Q: What does r2SCAN+rVV10//rev-vdW-DF2 give for the reaction AlBr2I* → AlBr2* + I* on Al-terminated γ-TiAl(110) (remark: the same calculation in rev-vdW-DF2 missed its lab check; the saddle is mainly another motion than the bond's breaking; the slab's lower magnetic state isn't used)?
A: The activation energy from the adsorbed reactant is 0.08 eV and the E$_{TS}$ relative to the gas-phase reactant is -2.23 eV.

Q: What does ωB97M-V//ωB97X-D3(BJ) give for Cl⁺ fragment ion production via e⁻ + MoSCl → MoS + Cl⁺ + 2e⁻ in the gas phase (remark: not checked against measurements)?
A: The thermochemical threshold E$_{th}$(0 K) is 17.44 eV.

Task: estimate the B3LYP-D4/C-PCM with no outer waters result for the [WO$_3$(C$_2$H$_4$NO$_2$)(OH)]²⁻ dianion in the aqueous phase (distorted octahedral, singlet, ligand bound by 1 amine N and 1 carboxyl O; ligand, in any protonation state: glycinate).
Answer: O–H bond length for the most positively charged H 0.967 angstrom, E$_{ZPE}$ 240.7 kJ/mol and W coordination number 6

Task: estimate the ωB97M-V//ωB97X-D3(BJ) result for the vapor-phase elimination of atomic O from MnO$_2$ to give MnO (remark: not checked against measurements; unsure, as CCSD(T) disagrees).
Answer: bond dissociation energy (BDE) at 0 K 3.87 eV

Task: estimate the r2SCAN+rVV10 result for the etch step (*Si)3Si• + CH3Cl(g) → (*Si)3SiCl + CH3(g) (the dangling bond taking Cl from CH3Cl) on H-covered Si(111) with one adatom bound to each topmost Si (periodic slab with a lateral area of 1.15 nm²).
Answer: Δμ$_⊥$ per cell (initial surface → TS, outward positive) 0.27 e Å, q$_{Hirshfeld}$(reacting Si, TS) 0.04 e, q$_{Hirshfeld}$(reacting C, TS) -0.08 e, q$_{Hirshfeld}$(reacting Cl, TS) -0.05 e and change in supercell dipole along the outward surface normal, from the pre-reaction surface to the post-reaction surface free of gaseous products -0.12 e Å

Task: estimate the r²SCAN result for H interstitial near the Si(001) interface with Si$_4$O$_5$N$_2$ (0.5 Å on the Si side of interface 2, coordinated by 1 N at charge +1 and by 1 Si at charge -1) (remark: one site in one model; a metastable level in HSE06; the same calculation in HSE06 missed its lab check).
Answer: Fermi energy relative to the Si VBM at which charge states 0 and -1 are equally stable 0.49 eV

Q: What does rev-vdW-DF2 give for the band of the antisymmetric C-H stretch of CH3 bonded to Si (2 modes per cell) at the reacting site after the step N-H* + SiMe2(NMe2)2 → N-SiMe(NMe2)2* + CH4 on (0001)-oriented β-Si$_3$N$_4$ with 6.0 NH$_2$ and 6.0 NH surface species per nm² (lateral cell size 1.5 nm²) (remark: such values missed their lab check in r2SCAN+rVV10; the product may have lower forms)?
A: The intensity-weighted centroid of the harmonic frequencies is 2996 cm-1.

Q: What does r²SCAN give for an O atom (bonded to 1 In, 1 Ga and 1 Zn; 2.87 Å from the defect) at an O vacancy holding one H (charge +1; as H on metal; the missing O was bonded to 1 In, 1 Ga and 2 Zn; nearest metals Zn at 1.8 Å, In at 2.2 Å, Zn at 2.3 Å, Zn at 3.0 Å and Ga at 3.1 Å) in amorphous InGaZnO4 (cooled at 3 K/ps) (remark: such values missed their lab check; a learned potential made the glass)?
A: The C_Q (e²qQ/h) of ¹⁷O is 4.88 MHz and the electric-field-gradient (EFG) asymmetry η is 0.88.

Q: What does binary-encounter-Bethe (BEB) theory on Hartree-Fock orbitals with an ωB97M-V threshold give for gaseous SiBr(OMe)3 (name: bromotrimethoxysilane) (remark: not checked against measurements)?
A: The electron-impact total ionization cross section (TICS) at 12 eV is 0.432 Å², the electron-impact total ionization cross section (TICS) at 15 eV is 1.99 Å², the electron-impact total ionization cross section (TICS) at 20 eV is 5.57 Å², the electron-impact total ionization cross section (TICS) at 30 eV is 11.5 Å², the electron-impact total ionization cross section (TICS) at 50 eV is 16.9 Å² and the electron-impact total ionization cross section (TICS) at 70 eV is 18.3 Å².

Q: What does CCSD(T)//ωB97X-D3(BJ) give for dissociative electron ionisation of an isolated NbI$_4$ molecule into NbI$_3$⁺, atomic iodine and 2 outgoing electrons (remark: not checked against measurements; includes a large, rough spin-orbit shift)?
A: The thermochemical threshold E$_{th}$(0 K) is 10.11 eV.

Task: estimate the LC-ωPBE + transition-state theory with a kT/h prefactor result for a Si dangling bond (backed by two Si and one O) near the interface of HfSiO4 on Si(001) (0.6 Å into the Si from interface 2, the lower (001) face of Si against HfSiO4, total charge 0, reaction: Si• + H2 → Si-H + H) (remark: one path at one site in one model; the released atom ends up bonded, not free; the same calculation in HSE06 missed its lab check).
Answer: log10 k$_f$ (k$_f$ in s⁻¹, ZPE-corrected) at 125 °C 0.7, log10 k$_f$ (k$_f$ in s⁻¹, ZPE-corrected) at 400 °C 5.9, log10 k_−1 (k_−1 in s⁻¹, reverse step, ZPE-corrected) at 125 °C -6.0 and log10 k_−1 (k_−1 in s⁻¹, reverse step, ZPE-corrected) at 400 °C 1.9

Task: estimate the B3LYP-D4/C-PCM with 12 explicit outer waters result for [TiF$_2$(OH)$_3$(H$_2$O)]- in aqueous media (octahedral, S = 0).
Answer: mean Ti–F bond distance 1.961 angstrom, ⟨r(Ti–O$_{OH}$)⟩ 1.860 angstrom, mean Ti–O(water) bond distance 2.506 angstrom, number of H-bonds donated to outer-shell waters 5 and H-bond count with outer waters (solute as acceptor) 8

Task: estimate the CCSD(T)//ωB97X-D3(BJ) result for the vapor-phase elimination of atomic H from BH$_2$(NH$_3$) to give BH(NH$_3$) (remark: not checked against measurements; a ground state's spin is unsure; spin-contaminated).
Answer: bond dissociation energy (BDE) at 0 K 4.15 eV

Q: What does transition-state theory on HSE06-D3(BJ)//r2SCAN+rVV10 give for the reaction O-H* + hexyne → O-(hexyne·H)* (hexyne = 3-hexyne) on hydroxylated monoclinic ZrO$_2$($\bar{1}$11) with 4.5 bridging OH nm⁻² (lateral cell area 1.33 nm², under 10 Pa of gas) (remark: r2SCAN+rVV10 missed its lab check on sticking probabilities; a lower path may exist)?
A: The Arrhenius activation energy for reaction from the adsorbed state (250 °C) is 1.22 eV, the log10 of the rate constant from the adsorbed state in s⁻¹ at 250 °C is 0.2, the log10(k_−1/s⁻¹) for the reverse step at 250 °C is -2.2 and the log10(r$_{fwd}$ / s⁻¹) per site at 250 °C, reverse reaction neglected is -4.2.

Task: estimate the rev-vdW-DF2 result for SiBr$_2$I$_2$* → SiBr$_2$I* + I* on the Si-terminated tetragonal MoSi$_2$(112) surface (remark: this method missed its lab check; an adsorbate has partly split).
Answer: activation energy from the adsorbed reactant 0.55 eV

Q: What does r2SCAN-D4//ωB97X-D3(BJ) give for the gas-phase ion-pair formation e⁻ + SiF3(OMe) → SiF3⁻ + OCH3⁺ (rearranged) + e⁻ (remark: not checked against measurements)?
A: The thermochemical threshold E$_{th}$(0 K) is 10.33 eV.

Q: What does r2SCAN-D4//ωB97X-D3(BJ) give for gaseous NbCl4(NHMe) (name: tetrachloro(methylamido)niobium) (remark: not checked against measurements)?
A: The vertical ionization energy is 9.64 eV, the vertical EA is 2.18 eV, the adiabatic electron affinity is 2.60 eV and the anion vertical electron detachment energy (VEDE) is 2.75 eV.

Q: What does PBE0-D3(BJ) on r2SCAN+rVV10 geometries give for one H2 molecule in amorphous MgSiO3 (at one cell's bottleneck, in a ring of 4 Mg, 1 Si and 5 O atoms, centred 1.81 Å from the nearest atom of the undisturbed glass, closest contact H to O 1.87 Å) (remark: not checked against measurements; a learned potential made the glass; bonds of the glass change; counted from a lower form of the glass)?
A: The percolation barrier for permeation through the glass, measured from the free gas is 0.85 eV and the activation energy for diffusion, from the most stable site to the top of the easiest path through the glass is 1.02 eV.

Task: estimate the RPBE//rev-vdW-DF2 result for the reaction 2 Ni(CH2CHCH2)Cp(g) + SiHCl3(g) + 3/5 H2(g) → Ni2Si(s) + 16/5 CpH(g) + 3 HCl(g) (remark: this method missed its lab check, putting depositions too far uphill).
Answer: E$_{elec}$(products) − E$_{elec}$(reactants) 0.13 eV, ΔG$_{rxn}$ (200 °C, each gas at 1 bar) -1.72 eV, ΔG$_{rxn}$ (300 °C, each gas at 1 bar) -2.07 eV and ΔG$_{rxn}$ (400 °C, each gas at 1 bar) -2.42 eV

Q: What does harmonic transition-state theory on rev-vdW-DF2 give for the reaction SiHCl3* → SiHCl2* + Cl* on Si-terminated PtSi(011) (axes b < a < c) (remark: this method missed its lab check on barriers; the saddle is mainly another motion than the bond's breaking)?
A: The lg(k$_{fwd}$/s⁻¹) at 200 °C is 7.3, the lg(k$_{fwd}$/s⁻¹) at 300 °C is 8.2, the lg(k$_{fwd}$/s⁻¹) at 400 °C is 8.8, the log10 of the reverse reaction rate per site in s⁻¹ at unit coverages and 300 °C is -3.6 and the log10 of the reaction probability per incident gas molecule at 300 °C is -4.8.

Q: What does transition-state theory on rev-vdW-DF2//r2SCAN+rVV10 give for the reaction O-H* + Mo(NtBu)2(NMe2)2 → O-Mo(NtBu)2(NMe2)* + HNMe2 (Mo(NtBu)2(NMe2)2 = bis(tert-butylimido)bis(dimethylamido)molybdenum) on amorphous TiO$_2$ with 4.1 OH/nm² (lateral cell area 1.46 nm², under 10 Pa of gas) (remark: this method missed its lab check on sticking probabilities; a lower path may exist; one patch of a glass that a learned potential made; with estimated vibrations)?
A: The log10 of the net rate per site in s⁻¹ at 150 °C, ignoring competing reactions is 4.1, the log10 of the net rate per site in s⁻¹ at 250 °C, ignoring competing reactions is 3.4, the log10 of the net rate per site in s⁻¹ at 350 °C, ignoring competing reactions is 2.0 and the log10 of the net rate per site in s⁻¹ at 450 °C, ignoring competing reactions is 0.9.

Q: What does RPBE//r2SCAN+rVV10 give for an inhibitor layer of HCOOH (bound by HCOOH → CHO2* + ½ H2) on bare Ru(0001) (1.57 nm² cell) (remark: r2SCAN+rVV10 missed its lab check on layers' densities and losses)?
A: The saturation packing density, limited by available sites or by a loss of over 1.2 eV in energy gain relative to the first molecule is 7.6 molecules per nm².

Task: estimate the a collision-limit estimate on PBE0-D3(BJ) result for the gas-phase reaction ZnH(CF3) → Zn(CF3) + H (remark: not checked against measurements).
Answer: log10 of the upper limit to the high-pressure-limit rate constant (s⁻¹) at 200 °C -17.8, log10 of the upper limit to the high-pressure-limit rate constant (s⁻¹) at 300 °C -11.8 and log10 of the upper limit to the high-pressure-limit rate constant (s⁻¹) at 400 °C -7.6

Task: estimate the RPBE//rev-vdW-DF2 result for the step Al(CH$_3$)(ad) + H(ad) → Al(ad) + CH$_4$(ad) on the Al termination of RuAl(100) (remark: this method puts whole depositions too far uphill).
Answer: ΔE of reaction with adsorbates at infinite separation -0.46 eV